Calculated properties

Calculations on monoclinic Na8Fe3S8 in C2 with DFT (r2SCAN) yield a largest atomic magnetic moment of 3.45 Bohr magnetons and an energetic preference for ferromagnetism over the lowest-lying alternative ordering of -214.8 meV per magnetic atom.